DFT results

crystal, space group, case, theory, remark, result
RbBaBr3, Pmmn, "(100) surface, 12.2 Å film", HSE06, -, average nearest-neighbor distance ⟨dNN⟩ 3.224 Å; film thickness (nucleus to nucleus) 11.72 Å; shortest interatomic distance 3.128 Å
Nb2V3Fe, P63/mmc, "(10-10) surface, 12.9 Å film", PET-OMat-S (machine-learned potential), -, surface energy 2.6 J/m2
(10-11) Ni₆MgGe₆ surface, P6/mmm, t_film = 11.4 Å, PBEsol, -, calculated electronic band gap 0.0 eV
(100) titanium orthosilicate surface, P-42₁m, t_film = 6.6 Å, SevenNet-0 (machine-learned potential), -, surface energy 0.7 J/m2
La2Pt6Ga, C2/m, -, MACE-MPA-0 (machine-learned potential), -, average volume per atom 20 Å³/atom
(100) Mn₃Sr₂As₂O₂ surface, I4/mmm, t_film = 7.8 Å, vdW-DF, -, calculated electronic band gap 0.0 eV
La₂H₄BrCl, P2/m, -, HSE06+D3, -, density ρ 4.556 g/cm3; average nearest-neighbor distance ⟨dNN⟩ 2.496 Å; lattice parameter a 6.929 Å; unit-cell parameter b 4.004 Å; unit-cell parameter c 10.65 Å; angle between the a and c axes of the conventional cell 101.5 °
Hf2TiN2, C2/m, "(001) surface, 11.3 Å film", HSE06, doubtful: it includes the strain energy of another functional's geometry, surface energy 2.5 J/m2
MgCa₄S₅, Immm, -, r2SCAN, -, bulk modulus K 64 GPa
(100) Sn₂Pb₃SeTe₄ surface, I4/mmm, t_film = 4.5 Å, MACE-MPA-0 (machine-learned potential), -, surface energy 0.1 J/m2
Al₆Ti₇, R-3m, "neutral V_Ti (16-fold site), 52-atom simulation cell, Ti-rich chemical potentials", HSE06, doubtful: it includes the strain energy of another functional's geometry, defect formation enthalpy ΔHf 2.9 eV
Zn₄Pt₂La₃, C2/m, -, vdW-DF3-opt2, -, average DOS within approximately ±0.4 eV of the Fermi level 0.732 states/eV per atom